Simulation summary

Ba2CaBi2 (Cmc21), Te on Bi's site, site 4a at 0 0.18 0.74 | hybrid DFT (HSE06) | transition level above valence band (+1/0): 1.34 eV | transition level below conduction band (+1/0): 0.02 eV
rhombohedral RuSr3LiO6 (01-12) surface (R-3c), half a layer of LiSr termination above O, from the bulk band edges | hybrid DFT (HSE06) | ionization energy: 4.01 eV
triclinic Mo2Cu3O9 (P-1), V_Mo⁰, Wyckoff 2i, x = 0.44, y = 0.33, z = 0.29, molybdenum-rich growth | DFT (r2SCAN) | defect formation energy: 10.70 eV
monoclinic Sb3AsTe6 (10-2) surface (P21/m), Te termination above Te and Te | r2SCAN+rVV10 | surface energy: 0.18 J/m2
α-NaFeO2-type HfSrN2 | r2SCAN with HSE06 band edges | p type limit above valence band: 0.38 eV | n type limit below conduction band: -1.04 eV
BaIr2Si9 (C2/c), (010) surface, ending in half a plane of Si over Ba | DFT (r2SCAN) | work function: 4.74 eV
Cd2ZnTe2Se (Cmc21), Zn vacancy | r2SCAN+rVV10 with HSE06 band edges (remark: further charges may be stable) | unpaired electrons (charge 0): 0.00 | unpaired electrons (charge -1): 1 | unpaired electrons (charge -2): 0.00
cubic Cd8Te7Se (F-43m), V_Te, Wyckoff position 4a (0, 0, 0) | r2SCAN+rVV10 with HSE06 band edges (remark: further charges may be stable) | transition level above valence band (+2/0): 0.72 eV | transition level below conduction band (+2/0): 0.67 eV